Calculated properties

With RPBE, we obtain for a single K adatom on Cu(100) (remark: the same calculation in r2SCAN+rVV10 missed its lab check on metal adatoms) an adsorption energy from the free atom (negative if bound) of -1.738 eV.
Calculations on an isolated Mo adatom on one Ag layer pseudomorphic with Ru(0001) with r²SCAN+rVV10 (remark: this method missed its lab check on metal adatoms; the added element's arrangement is assumed) yield an adsorption energy from the free atom (negative if bound) of -2.063 eV.
With RPBE, we obtain for a single Nb adatom on a pseudomorphic Nb bilayer on the W(110) surface (remark: the same calculation in r2SCAN+rVV10 missed its lab check on metal adatoms; functionals disagree on its spin; the added element's arrangement is assumed) an adsorption energy from the free atom (negative if bound) of -4.604 eV.
Calculations on an isolated molybdenum adatom on the (111) surface of rhodium subjected to 1.5% tensile biaxial strain with DFT-PBEsol (remark: the same calculation in r2SCAN+rVV10 missed its lab check on metal adatoms) yield an adsorption energy from the free atom (negative if bound) of -5.846 eV.
Calculations on a single Cu adatom on Co(0001) with 0.25 ML Ti substituted into the top layer with r²SCAN+rVV10 (remark: this method missed its lab check on metal adatoms; the added element's arrangement is assumed) yield an adsorption energy from the free atom (negative if bound) of -3.856 eV.